Simulation summary

Be4Se3O (P-43m), uniaxial strain ∥ [110]: -1% | LDA (remark: without LO-TO splitting) | top zone-centre optical mode: 663 1/cm
CuSbTe (Pnma) | PBEsol (remark: without LO-TO splitting) | top zone-centre optical mode: 201 1/cm
GaRhS (Pmn21) | PET-OMat-S (machine-learned potential) (remark: without LO-TO splitting) | top zone-centre optical mode: 381 1/cm
Ge2Bi2Te5 (R3m) | r²SCAN+rVV10 (remark: without LO-TO splitting) | top zone-centre optical mode: 183 1/cm